Calculated properties

Task: estimate the r2SCAN+SOC result for a neutral C interstitial in In5Te6 in C2/m (33-atom cell).
Answer: near-Fermi-level density of states (DOS, window half-width ≈ 0.4 eV) 0.259 states/eV per atom

Q: What does r2SCAN give for tetragonal Ti5In4Ga in P4/mmm?
A: The cell length a is 2.949 Å, the lattice parameter c is 20.95 Å, the D_calc is 6.999 g/cm3, the average nearest-neighbor distance ⟨dNN⟩ is 2.896 Å and the shortest interatomic contact is 2.772 Å.

Q: What does PBEsol+U give for triclinic Ca4Ni4OF23 in P1?
A: The max. atomic spin moment ms is 0.812 μB.

Q: What does PBEsol give for a neutral Ga vacancy in monoclinic CaYIr2Ga in C2 (35-atom simulation cell)?
A: The near-Fermi-level density of states (DOS, window half-width ≈ 0.4 eV) is 0.487 states/eV per atom.

Task: estimate the r2SCAN result for a (001) surface slab of TiGe (about 9 Å thick, with hafnium in place of the outermost titanium).
Answer: near-Fermi-level density of states (DOS, window half-width ≈ 0.2 eV) 0.329 states/eV per atom

Q: What does r2SCAN give for the (0001) surface of IrZn2Ge in P63/mmc (4.1 Å film)?
A: The average nearest-neighbor distance ⟨dNN⟩ is 2.476 Å, the film thickness (nucleus to nucleus) is 2.553 Å and the shortest interatomic contact is 2.399 Å.

Q: What does PET-OMat-S (machine-learned potential) give for a neutral C interstitial in ScAsSe in I4/mmm (30-atom cell, from the pure elements)?
A: The defect formation energy is 3.78 eV.

Q: What does r2SCAN give for a (10-10)-oriented hexagonal Sc3Pt2Ag3 surface in P-62m (film 12.5 angstroms in thickness)?
A: The calculated VBM–CBM gap is 0.00 eV.